Computed values

compound	space group	method	resistivity from phonons at 300 K (in the basal plane) [μΩ cm]	resistivity from phonons at 300 K (along c) [μΩ cm]	electron-phonon coupling constant λ	electrons' mean free path at 300 K [nm]
Ti2AgAl8	P4/mmm, No. 123	r²SCAN	25.19	27.59	0.292	8.914
Ca2AuAl7	P-4m2	r²SCAN	10.18	77.50	0.206	17.34